DFT results

* amorphous Al2O3/amorphous InGaZnO4 heterostructure, added Sn atom (bonded to 6 O at 1.98 to 2.21 Å; 2.7 Å into the amorphous InGaZnO4 from the interface) at Sn on Ga's site with added H (charge +2; 2.0 Å into the amorphous InGaZnO4 from the interface) in a stack: HSE (remark: one small model of the interface; includes a wider rearrangement of the stack) IAO partial charge on Sn in the ground state 1.72 e